DFT results

an isolated Cu adatom on 2 ML of pseudomorphic Mo on Ta(110) was studied in transition-state theory on r2SCAN+rVV10 (remark: not checked against measurements; the added element's arrangement is assumed), where its single-path hopping rate in the most favorable direction at 25 °C equals 3.9e+06 s⁻¹, its single-path hopping rate in the most favorable direction at 100 °C equals 4.7e+07 s⁻¹, its single-path hopping rate in the most favorable direction at 250 °C equals 8.2e+08 s⁻¹ and its single-path hopping rate in the most favorable direction at 400 °C equals 4e+09 s⁻¹.
Within transition-state theory on r2SCAN+rVV10, a single W adatom on Nb(1 ML, pseudomorphic)/Mo(110) (remark: not checked against measurements; the added element's arrangement is assumed) is found to have a single-path hopping rate in the most favorable direction at 25 °C of 230000 s⁻¹, a single-path hopping rate in the most favorable direction at 100 °C of 5.2e+06 s⁻¹, a single-path hopping rate in the most favorable direction at 250 °C of 1.9e+08 s⁻¹ and a single-path hopping rate in the most favorable direction at 400 °C of 1.4e+09 s⁻¹.
Mg_1 on Ru(0001) was studied in transition-state theory on PBEsol with r2SCAN+rVV10's prefactor (remark: the same calculation in r2SCAN+rVV10 missed its lab check on barriers; only a scale, as the barrier is under 3 kT), where its single-path hopping rate in the most favorable direction at 25 °C equals 2.1e+11 s⁻¹, its single-path hopping rate in the most favorable direction at 100 °C equals 3.4e+11 s⁻¹, its single-path hopping rate in the most favorable direction at 250 °C equals 5.8e+11 s⁻¹ and its single-path hopping rate in the most favorable direction at 400 °C equals 7.9e+11 s⁻¹.
Within transition-state theory on PBEsol with r2SCAN+rVV10's prefactor, an Ir self-adatom on Ir(111) with 25 at.% Mo in the outermost layer (remark: not checked against measurements; the added element's arrangement is assumed) is found to have a single-path hopping rate in the most favorable direction at 25 °C of 0.0066 s⁻¹, a single-path hopping rate in the most favorable direction at 100 °C of 5.7 s⁻¹, a single-path hopping rate in the most favorable direction at 250 °C of 13000 s⁻¹ and a single-path hopping rate in the most favorable direction at 400 °C of 900000 s⁻¹.
one Ir atom adsorbed on the Cu(110) slab with an applied equibiaxial tensile strain of 3% was studied in transition-state theory on PBEsol with r2SCAN+rVV10's prefactor (remark: not checked against measurements; the adatom is metastable, as it's lower once it enters or rearranges the surface), where its single-path hopping rate in the most favorable direction at 25 °C equals 2500 s⁻¹, its single-path hopping rate in the most favorable direction at 100 °C equals 150000 s⁻¹, its single-path hopping rate in the most favorable direction at 250 °C equals 1.7e+07 s⁻¹ and its single-path hopping rate in the most favorable direction at 400 °C equals 2.3e+08 s⁻¹.
Within transition-state theory on PBEsol with r2SCAN+rVV10's prefactor, a single Ru adatom on W(110) with Ag in a quarter of its top layer (remark: not checked against measurements; the added element's arrangement is assumed) is found to have a single-path hopping rate in the most favorable direction at 25 °C of 5.8e-24 s⁻¹, a single-path hopping rate in the most favorable direction at 100 °C of 9.3e-17 s⁻¹, a single-path hopping rate in the most favorable direction at 250 °C of 1.5e-08 s⁻¹ and a single-path hopping rate in the most favorable direction at 400 °C of 0.00055 s⁻¹.
Within transition-state theory on r2SCAN+rVV10, a single Si adatom on Al(111) (remark: this method missed its lab check on barriers; only a scale, as the barrier is under 3 kT) is found to have a single-path hopping rate in the most favorable direction at 25 °C of 9.5e+11 s⁻¹, a single-path hopping rate in the most favorable direction at 100 °C of 1.3e+12 s⁻¹, a single-path hopping rate in the most favorable direction at 250 °C of 1.9e+12 s⁻¹ and a single-path hopping rate in the most favorable direction at 400 °C of 2.3e+12 s⁻¹.
one Ir atom adsorbed on the Ti(0001) slab with an applied equibiaxial tensile strain of 1.5% was studied in transition-state theory on RPBE with PBEsol's prefactor (remark: not checked against measurements), where its single-path hopping rate in the most favorable direction at 25 °C equals 3.3e+07 s⁻¹, its single-path hopping rate in the most favorable direction at 100 °C equals 3.1e+08 s⁻¹, its single-path hopping rate in the most favorable direction at 250 °C equals 4e+09 s⁻¹ and its single-path hopping rate in the most favorable direction at 400 °C equals 1.6e+10 s⁻¹.
a single Pt adatom on Si(111), with one H on each top Si atom was studied in transition-state theory on rev-vdW-DF2 with r2SCAN+rVV10's prefactor (remark: the same calculation in r2SCAN+rVV10 missed its lab check on barriers; it lies within the top layers, so is no ordinary adatom), where its single-path hopping rate in the most favorable direction at 25 °C equals 23 s⁻¹, its single-path hopping rate in the most favorable direction at 100 °C equals 3400 s⁻¹, its single-path hopping rate in the most favorable direction at 250 °C equals 1.1e+06 s⁻¹ and its single-path hopping rate in the most favorable direction at 400 °C equals 2.5e+07 s⁻¹.
a lone tungsten adatom on monolayer WS2 was studied in transition-state theory on r2SCAN+rVV10 (remark: this method missed its lab check on barriers; the adatom is metastable, as it's lower once it enters or rearranges the surface), where its single-path hopping rate in the most favorable direction at 25 °C equals 5.3e+06 s⁻¹, its single-path hopping rate in the most favorable direction at 100 °C equals 8.6e+07 s⁻¹, its single-path hopping rate in the most favorable direction at 250 °C equals 2e+09 s⁻¹ and its single-path hopping rate in the most favorable direction at 400 °C equals 1.2e+10 s⁻¹.
an adsorbed Cu monomer on TiN(111) with a full NH overlayer that continues the N sublattice was studied in transition-state theory on r2SCAN+rVV10 (remark: this method missed its lab check on barriers; an idealized termination; the prefactor is assumed, and may be tenfold off), where its single-path hopping rate in the most favorable direction at 25 °C equals 5.3 s⁻¹, its single-path hopping rate in the most favorable direction at 100 °C equals 1800 s⁻¹, its single-path hopping rate in the most favorable direction at 250 °C equals 1.4e+06 s⁻¹ and its single-path hopping rate in the most favorable direction at 400 °C equals 6.3e+07 s⁻¹.
an adsorbed Cu monomer on N-modified Co(0001) (¼ ML N) was studied in transition-state theory on r2SCAN+rVV10 with RPBE's prefactor (remark: not checked against measurements; the added element's arrangement is assumed; only a scale, as the barrier is under 3 kT), where its single-path hopping rate in the most favorable direction at 400 °C equals 2e+11 s⁻¹.
one zirconium atom adsorbed on a graphene sheet was studied in transition-state theory on rev-vdW-DF2 with r2SCAN+rVV10's prefactor (remark: the same calculation in r2SCAN+rVV10 missed its lab check on barriers), where its single-path hopping rate in the most favorable direction at 25 °C equals 1400 s⁻¹, its single-path hopping rate in the most favorable direction at 100 °C equals 140000 s⁻¹, its single-path hopping rate in the most favorable direction at 250 °C equals 2.6e+07 s⁻¹ and its single-path hopping rate in the most favorable direction at 400 °C equals 4.7e+08 s⁻¹.
Within transition-state theory on r2SCAN+rVV10, a lone copper adatom on monolayer MoTe2 (remark: this method missed its lab check on barriers) is found to have a single-path hopping rate in the most favorable direction at 25 °C of 1.8e+06 s⁻¹, a single-path hopping rate in the most favorable direction at 100 °C of 3.7e+07 s⁻¹, a single-path hopping rate in the most favorable direction at 250 °C of 1.2e+09 s⁻¹ and a single-path hopping rate in the most favorable direction at 400 °C of 7.8e+09 s⁻¹.
Within transition-state theory on r2SCAN+rVV10 with PBEsol's prefactor, a single Rh adatom on a 2-ML pseudomorphic Ru film on Rh(111) (remark: not checked against measurements; the slab's magnetism may be an artefact; the added element's arrangement is assumed) is found to have a single-path hopping rate in the most favorable direction at 25 °C of 17000 s⁻¹, a single-path hopping rate in the most favorable direction at 100 °C of 770000 s⁻¹, a single-path hopping rate in the most favorable direction at 250 °C of 6.1e+07 s⁻¹ and a single-path hopping rate in the most favorable direction at 400 °C of 6.9e+08 s⁻¹.
Within transition-state theory on HSE06//r2SCAN+rVV10 with r2SCAN+rVV10's prefactor, a single P adatom on monolayer MoS2 (remark: the same calculation in r2SCAN+rVV10 missed its lab check on barriers) is found to have a single-path hopping rate in the most favorable direction at 25 °C of 110 s⁻¹, a single-path hopping rate in the most favorable direction at 100 °C of 11000 s⁻¹, a single-path hopping rate in the most favorable direction at 250 °C of 1.9e+06 s⁻¹ and a single-path hopping rate in the most favorable direction at 400 °C of 3.4e+07 s⁻¹.